the Sc3P (1 2 1) surface [Pnma] was studied in DFT (r2SCAN), where its surface energy equals 1.53 J/m2.
the cubic GaSb(110)/monoclinic NdSe2(100) heterojunction was studied in r2SCAN+rVV10 with HSE06 band edges (remark: 4f levels left out), where its valence-band edge of GaSb above that of NdSe2 equals 0.687 eV and its conduction-band edge of GaSb above that of NdSe2 equals 0.858 eV.
Within r2SCAN+rVV10, P-6m2 InSe(0001) on R-3m RbLuS2(0001) is found to have a W_sep of 0.249 J/m2, a shortest nearest-neighbour distance across the interface of 3.68 Å and an interface dipole potential of 2.48 eV.
orthorhombic Cu2SnTe3(010) covered by cubic TaC(100) was studied in r2SCAN+rVV10, where its W_sep equals 0.654 J/m2, its shortest nearest-neighbour distance across the interface equals 2.07 Å and its ΔΦ (TaC relative to Cu2SnTe3) equals -0.956 eV.